{"compound": "tetragonal YTi2Ir2", "space_group": "I4/mmm", "system": "(100) facet, 8.4 Å film", "method": "LDA", "work function [eV]": 4.06}
{"compound": "tetragonal Pt5Pd3", "space_group": "P4/mmm", "system": "(110) facet, 7.8 Å film", "method": "optB88-vdW", "work function [eV]": 5.68}